First-principles data

Calculations on InGeP (Cm) with DFT-PBEsol yield a formation energy from the elements of 0.16 eV atom⁻¹.
With PET-OMat-S (machine-learned potential), we obtain for MgTiZn6 (P4/mmm) a formation energy from the elements of -0.11 eV atom⁻¹.
Calculations on CaGe2Si2 (P63/mmc) with hybrid DFT (HSE06) (remark: doubtful: it includes the strain energy of another functional's geometry) yield a formation energy from the elements of -0.02 eV atom⁻¹.
Calculations on Ca2Cu3 (P-3m1) with hybrid DFT (HSE06) yield a formation energy from the elements of -0.07 eV atom⁻¹.
With DFT-PBEsol, we obtain for ordered In1.5Al0.5AsBi (P3m1) a formation energy from the elements of -0.03 eV atom⁻¹.
Calculations on Y2Pt2Au (Immm) with optB88-vdW yield a formation energy from the elements of -1.16 eV atom⁻¹.
With DFT-PBEsol, we obtain for Rb2SeF6 (Fm-3m) a formation energy from the elements of -2.28 eV atom⁻¹.
With DFT-PBEsol, we obtain for Gd5YAg4Al2 (I4/mmm) a formation energy from the elements of -0.35 eV atom⁻¹.